DFT results

## a-SiO2 (4.1 OH/nm²), C atom (in a molecule with no bond to the surface; bonded to O and 2 C; one of 2 alike) of intact adsorbed hexafluoroacetylacetone (enol), adsorption density 0.69 nm⁻²
r2SCAN+rVV10 results
remark: one small patch, and a learned potential made the glass; the surface is metastable, as it has a lower form
length of the C–O bond: 1.30 Å
length of the shortest carbon–carbon bond: 1.37 Å
largest bonded C–C distance: 1.52 Å
height z (z = 0 at the top heavy atom of the adsorbate-free surface): 1.4 Å

## amorphous Si3N4 bearing 4.3 NH2 groups and 4.3 NH groups per square nanometer, C atom (in C6O6W; bonded to O and W; 1.7 Å above the adsorbate-free surface's top heavy atom; one of 4 alike) of reacted W(CO)6 (inserted into a surface Si-N bond), adsorption density 0.86 nm⁻²
r2SCAN+rVV10 results
remark: one small patch, and a learned potential made the glass; the surface is metastable, as it has a lower form; other products may be lower
length of the C–O bond: 1.15 Å
length of the C–W bond: 2.03 Å

## baddeleyite-type HfO2, Ca–C complex (Ca_Hf–C_O), defect charge -1, O site with CN = 3, C1 point symmetry
r2SCAN results
d(C–O) at the defect: 1.478 Å
net integrated spin magnetization: 1 μB